HfRu3C [Pm-3m, #221], ε_biax = +1.6% in the (110) plane | BLYP | density of states within about 0.2 eV of the Fermi level 0.317 states/eV per atom
H-phase Ti2AlN, uniaxially strained by +1.6% along [0001] | rSCAN | density of states within about 0.2 eV of the Fermi level 0.457 states/eV per atom
Zr2PdSi2 [Immm, #71], pressurized to 1.5 GPa | r2SCAN+rVV10 | density of states within about 0.2 eV of the Fermi level 0.561 states/eV per atom
Ti4AgAl5 [P4/mmm, #123] | TPSS | density of states within about 0.2 eV of the Fermi level 0.728 states/eV per atom